Calculated properties

According to r²SCAN, an O atom (bonded to 2 In and 1 Ga; to 3 In and 1 Ga without the defect; 3.05 Å from the defect) at an O vacancy (charge 0; the missing O was bonded to 1 In, 2 Ga and 1 Zn; nearest metals Zn at 1.7 Å, Ga at 1.8 Å, Ga at 1.9 Å, In at 2.5 Å and Zn at 3.7 Å) in amorphous InGaZnO4 with a low mass density of 5.24 g cm⁻³ (remark: not checked against measurements; a learned potential made the glass; with the core hole its sign may differ) has an initial-state oxygen 1s core-electron binding energy minus its mean value in the film without defects of -0.12 eV and an initial-state contribution to the O 1s binding energy shift, referenced to the same atom with no defect present of -0.22 eV.